DFT results

Fe substituting for Ga next to Mg substituting for Ga in GaN (charge -1, Cs symmetry, local vibrational mode: the highest of 3, in a phonon gap) was studied in PBEsol at r2SCAN's lattice (remark: its lab check passed, but had no case like this), where its harmonic wavenumber equals 362 cm-1.

Within r2SCAN+rVV10, a loss peak (mostly the bend of OH bonded to two Hf) in the infrared difference spectrum (after less before, reacting groups only, field normal to the surface, 20 cm-1 line width) of the step N-H* + MoO2Cl2 → N-MoO2Cl* + HCl on aminated m-HfO$_{2}$(001) (bridging NH$_{2}$: 3.8 nm⁻², bridging OH: 3.8 nm⁻²) (supercell cross-section 1.1 nm²) (remark: such values missed their lab check in r2SCAN+rVV10; the product may have lower forms) is found to have a harmonic wavenumber of 1212 cm-1.

N substituting for S next to Nb substituting for W in 2H-S$_{2}$W (P6$_{3}$/mmc, hexagonal) (2H polytype, at the measured lattice, charge 0, Cs symmetry, local vibrational mode: the 3rd highest of 5) was studied in PBEsol, where its harmonic wavenumber equals 590 cm-1.

A loss peak (mostly the O-H stretch of hydrogen-bonded OH bonded to Si) in the infrared difference spectrum (after less before, reacting groups only, field normal to the surface, 20 cm-1 line width) of the step O-HfCl3* + MeNH2 → O-HfCl2(NHMe)* + HCl (earlier: HfCl4 binds at O-H and loses Cl as HCl) on alpha-cristobalite SiO$_{2}$ (101) surface carrying 4.9 × 10¹⁴ single silanols/cm² (supercell cross-section 1.6 nm²) was studied in r2SCAN+rVV10 (remark: such values missed their lab check in r2SCAN+rVV10; the product may have lower forms), where its harmonic wavenumber equals 3634 cm-1.

Within r2SCAN+rVV10, the band of the symmetric Ru-C stretch of CH bonded to two C and Ru (one mode per cell) at the reacting site after the step RuCp2 → C10H9Ru* + H* (RuCp2 dissociates at a C-H bond of a ring) on p(2×2)-O on Ru(0001) at a quarter monolayer in hcp hollows (supercell cross-section 1.0 nm²) (remark: such values missed their lab check in r2SCAN+rVV10; the product may have lower forms) is found to have a harmonic wavenumber of 342 cm-1 and a harmonic wavenumber with D in place of H of 322 cm-1.

C substituting for O next to Zn substituting for Al in corundum (Al$_{2}$O$_{3}$) (charge +1, C1 symmetry, local vibrational mode: the only one) was studied in RPBE at r2SCAN's lattice (remark: its lab check passed, but had no case like this; may lie within the host's longitudinal optical band), where its harmonic wavenumber equals 903 cm-1.

Within PBEsol, the band of the bend of SiH bonded to Ge and two Si (2 modes per cell) beside the reacting site before the step SiH4(g) → SiH3* + H* (at two bonded surface atoms (bare Ge and bare Ge)) on otherwise H-covered Si(110) (1.3 nm² cell) is found to have a harmonic wavenumber (intensity-weighted mean) of 583 cm-1.

Within r2SCAN+rVV10, the band of the antisymmetric Ru-C stretch of CH2 bonded to C and Ru (mixed with the skeletal bend at C bonded to three C and Ru; torsion of CH3 bonded to C; 2 modes per cell) at the reacting site after the step Ru(dmbd)(CO)3 → Ru(dmbd)(CO)2* + CO* (dmbd = 2,3-dimethylbutadiene) on clean W(110) (supercell cross-section 1.1 nm²) (remark: such values missed their lab check in r2SCAN+rVV10; the product may have lower forms) is found to have a harmonic wavenumber (intensity-weighted mean) of 331 cm-1 and a harmonic wavenumber with D in place of H of 297 cm-1.

The band of the C-C stretch of CH bonded to two C and Ru (mixed with the bend of CH bonded to two C and Ru; the 2nd highest in wavenumber of 4 such; 5 modes per cell) at the reacting site after the step Ru(EtCp)2 → C14H17Ru* + H* (Ru(EtCp)2 dissociates at a C-H bond of an ethyl's CH3) on p(2×2)-O on Ir(111) at a quarter monolayer in fcc hollows (supercell cross-section 1.0 nm²) was studied in rev-vdW-DF2 (remark: such values missed their lab check in r2SCAN+rVV10; the product may have lower forms), where its harmonic wavenumber (intensity-weighted mean) equals 1366 cm-1.

Si substituting for Ga next to an As vacancy in AsGa (charge 0, Cs symmetry, local vibrational mode: the highest of 3) was studied in HSE06 at r2SCAN's lattice, where its harmonic wavenumber (64-site cell, one k-point) equals 333 cm-1.

The band of the O-H stretch of OH bonded to two Zn (one mode per cell) at the reacting site before the step O-H* + AlMe3 → O-AlMe2* + CH4 on a-InGaZnO$_{4}$ surface at a coverage of 6.9 OH/nm² (supercell cross-section 1.2 nm²) was studied in PBEsol (remark: such values missed their lab check in r2SCAN+rVV10; one small patch, and a learned potential made the glass), where its harmonic wavenumber equals 3642 cm-1.

Mg substituting for Si next to the F interstitial in 4H-CSi (4H polytype, charge +1, C1 but nearly Cs symmetry, local vibrational mode: the highest of 5, mostly of atoms other than the defect's F and Mg, in a phonon gap) was studied in PBEsol at r2SCAN's lattice (remark: its lab check passed, but had no case like this; the ground state's spin is unsure), where its harmonic wavenumber equals 679 cm-1.

Within rev-vdW-DF2, the band of the N-H stretch of hydrogen-bonded NH2 bonded to Hf and Si (one mode per cell) at the reacting site before the step N-HfCl3* + N2H4 → N-HfCl2(NHNH2)* + HCl (earlier: HfCl4 binds at N-H and loses Cl as HCl) on β-Si$_{3}$N$_{4}$(0001) functionalized with NH$_{2}$ at 6.0/nm² and NH at 6.0/nm² (supercell cross-section 1.5 nm²) (remark: such values missed their lab check in r2SCAN+rVV10) is found to have a harmonic wavenumber of 3208 cm-1.

The band of the C-C stretch of CH bonded to two C and Co (mixed with the bend of CH bonded to two C and Co; the higher in wavenumber of 2 such; 2 modes per cell) at the reacting site after the step CoCp(CO)2 → Co(C5H5)(CO)* + CO* on clean Rh(111) (supercell cross-section 1.0 nm²) was studied in rev-vdW-DF2 (remark: such values missed their lab check in r2SCAN+rVV10; the product may have lower forms), where its harmonic wavenumber (intensity-weighted mean) equals 1336 cm-1.

Within PBEsol, the band of the C-H stretch of CH3 bonded to two Mo and Pt (the 2nd highest in wavenumber of 3 such; one mode per cell) at the reacting site after the step Pt(MeCp)Me3 → Pt(MeCp)Me2* + Me* on bare Mo(110) (1.1 nm² cell) (remark: such values missed their lab check in r2SCAN+rVV10; other bonds also changed, which the equation doesn't show; the product may have lower forms) is found to have a harmonic wavenumber of 2697 cm-1.

Within HSE06 at r2SCAN's lattice, N substituting for P next to the H interstitial in InP (charge 0, C3v symmetry, local vibrational mode: the 2nd highest of 4, a bend or wag of H across its bond to N, 2-fold degenerate) is found to have a harmonic wavenumber (64-site cell, one k-point) of 892 cm-1.